Simulation summary

Crystal; Symmetry; Case; Method; Result
Fe3Ni; P2/m; -; GGA-PBEsol; "lattice constant a 2.432 Å; unit-cell parameter b 3.989 Å; c-axis lattice parameter 4.658 Å; mass per unit volume 8.437 g/cm3; mean nearest-neighbour distance 2.428 Å; conventional unit-cell parameter β 99.87 deg"
CsF6Tc; R-3m; +1.5% (0001) biaxial strain; r²SCAN; "lattice constant a 5.721 Å; c-axis lattice parameter 15.43 Å; mass per unit volume 3.927 g/cm3; mean nearest-neighbour distance 2.046 Å; minimum first-shell coordination distance d_min of F 1.878 Å; longest F bond length in the first coordination shell 1.878 Å"